At the r2SCAN+SOC level, a neutral Ti vacancy (V(Ti)) (14-fold site) in Ti3Ru4Al (Pmmm) (32 atoms per supercell) shows a DOS within ~0.4 eV of EF of 0.540 states/eV per atom.